DFT results

DD-PBE0 on HSE06 geometries predicts that the point defect Se_O in alpha-quartz silica (charge -1, spin 1/2, about C1 symmetry, nucleus: Se with 2 Si at 2.15 to 2.43 Å, part of the defect, 2.43 Å from the atom with the most spin) (remark: this charge is never the stable one) has a N↑ − N↓ in the atom's Voronoi cell of 0.234 electrons.
DD-PBE0 on HSE06 geometries gives a Hf_In-O_i pair in monoclinic IGZO (InGaZnO4) in P2/m (ordered Ga and Zn rows, Q = 0, electron spin 1/2, site: In, coordination: 6 × O (d_avg = 2.19 Å), pseudo-Cs symmetry) (remark: this charge is never the stable one) a summed spin population Σρ(Ga) of 0.00 electrons, a summed spin population Σρ(Hf) of -0.02 electrons, a summed spin population Σρ(In) of -0.01 electrons, a summed spin population Σρ(O) of 1.03 electrons and a summed spin population Σρ(Zn) of -0.01 electrons.